First-principles data

monoclinic SrIn2NpCl8 (P2/m) | r2SCAN+rVV10 | bare plasma frequency ωpl 1.19 eV | root-mean-square Fermi velocity 2.17 ×10⁵ m/s | figure of merit ρ0λ 78.3 ×10⁻¹⁶ Ω m² | ωp,min 0.81 eV | highest plasma frequency ωp in any direction 1.56 eV | best-axis ρλ 49.8 ×10⁻¹⁶ Ω m²
tetragonal Sr2Pt4ZnSb3 (P-4m2) | r²SCAN | bare plasma frequency ωpl 4.21 eV | root-mean-square Fermi velocity 6.19 ×10⁵ m/s | figure of merit ρ0λ 18.1 ×10⁻¹⁶ Ω m² | ωp,min 3.31 eV | highest plasma frequency ωp in any direction 4.59 eV | best-axis ρλ 14.9 ×10⁻¹⁶ Ω m²
Ca4AgBi (C2/c) | r²SCAN | bare plasma frequency ωpl 2.03 eV | root-mean-square Fermi velocity 3.48 ×10⁵ m/s | figure of merit ρ0λ 44.5 ×10⁻¹⁶ Ω m² | ωp,min 1.62 eV | highest plasma frequency ωp in any direction 2.50 eV | best-axis ρλ 31.6 ×10⁻¹⁶ Ω m²
monoclinic AuNb2Te4 (C2/m) | r2SCAN+rVV10 | bare plasma frequency ωpl 2.81 eV | root-mean-square Fermi velocity 3.62 ×10⁵ m/s | figure of merit ρ0λ 24.9 ×10⁻¹⁶ Ω m² | ωp,min 2.41 eV | highest plasma frequency ωp in any direction 3.09 eV | best-axis ρλ 21.0 ×10⁻¹⁶ Ω m²
monoclinic Li2AgNpS4 (P2/m) | r²SCAN | bare plasma frequency ωpl 1.28 eV | root-mean-square Fermi velocity 2.33 ×10⁵ m/s | figure of merit ρ0λ 76.5 ×10⁻¹⁶ Ω m² | ωp,min 1.10 eV | highest plasma frequency ωp in any direction 1.54 eV | best-axis ρλ 60.5 ×10⁻¹⁶ Ω m²
tetragonal Sr3Ca4Mg (P4/mmm) | r²SCAN | bare plasma frequency ωpl 3.35 eV | root-mean-square Fermi velocity 4.01 ×10⁵ m/s | figure of merit ρ0λ 19.2 ×10⁻¹⁶ Ω m² | ωp,min 3.08 eV | highest plasma frequency ωp in any direction 3.48 eV | best-axis ρλ 18.4 ×10⁻¹⁶ Ω m²
monoclinic PtGeSi (P21/c) | r²SCAN | bare plasma frequency ωpl 5.03 eV | root-mean-square Fermi velocity 6.83 ×10⁵ m/s | figure of merit ρ0λ 14.3 ×10⁻¹⁶ Ω m² | ωp,min 3.84 eV | highest plasma frequency ωp in any direction 6.27 eV | best-axis ρλ 10.0 ×10⁻¹⁶ Ω m²
rhombohedral Y2V2Co15 (R-3m) | r²SCAN | bare plasma frequency ωpl 2.18 eV | root-mean-square Fermi velocity 1.87 ×10⁵ m/s | figure of merit ρ0λ 24.2 ×10⁻¹⁶ Ω m² | degree of transport spin polarisation 42 %
orthorhombic Sc2Ga3 (Cmcm) | r²SCAN | bare plasma frequency ωpl 3.99 eV | root-mean-square Fermi velocity 4.99 ×10⁵ m/s | figure of merit ρ0λ 16.4 ×10⁻¹⁶ Ω m² | ωp,min 2.70 eV | highest plasma frequency ωp in any direction 5.23 eV | best-axis ρλ 10.3 ×10⁻¹⁶ Ω m²
hexagonal LaIr4Ga (P6/mmm) | r²SCAN | bare plasma frequency ωpl 3.40 eV | root-mean-square Fermi velocity 3.62 ×10⁵ m/s | figure of merit ρ0λ 16.6 ×10⁻¹⁶ Ω m² | ωp,min 3.01 eV | highest plasma frequency ωp in any direction 4.07 eV | best-axis ρλ 13.2 ×10⁻¹⁶ Ω m²
tetragonal Ti2MoAl (P4/mmm) | r²SCAN | bare plasma frequency ωpl 4.12 eV | root-mean-square Fermi velocity 4.25 ×10⁵ m/s | figure of merit ρ0λ 12.8 ×10⁻¹⁶ Ω m² | ωp,min 3.36 eV | highest plasma frequency ωp in any direction 4.45 eV | best-axis ρλ 11.3 ×10⁻¹⁶ Ω m²
orthorhombic Y6AgGa5 (Cmmm) | r²SCAN | bare plasma frequency ωpl 2.82 eV | root-mean-square Fermi velocity 4.00 ×10⁵ m/s | figure of merit ρ0λ 27.6 ×10⁻¹⁶ Ω m² | ωp,min 2.67 eV | highest plasma frequency ωp in any direction 3.04 eV | best-axis ρλ 25.0 ×10⁻¹⁶ Ω m²